DFT results

Task: estimate the transition-state theory on ωB97M-V//r2SCAN+rVV10 result for the reaction O-H* + Hf(NMe2)4 → O-Hf(NMe2)3* + HNMe2 (Hf(NMe2)4 = tetrakis(dimethylamido)hafnium) at a full inhibitor layer of acetic acid (bound by AcOH + OH* → C2H3O2* + H2O; 0.7 per nm²) on methyl-terminated amorphous SiO₂ with residual OH (2.8 Si-CH₃ and 1.4 OH per nm²), a model of SiOCH (1.45 nm² surface unit cell, gas-phase pressure of 10 Pa) (remark: not checked against measurements; from a constrained structure, not a true saddle; one patch of a glass that a learned potential made; the slab may have a lower form; the top may be a constrained point on the way into the layer; with estimated vibrations).
Answer: lg(r_net / s⁻¹) per site, competing pathways excluded, T = 150 °C -3.1, lg(r_net / s⁻¹) per site, competing pathways excluded, T = 250 °C -3.6 and lg(r_net / s⁻¹) per site, competing pathways excluded, T = 350 °C -3.8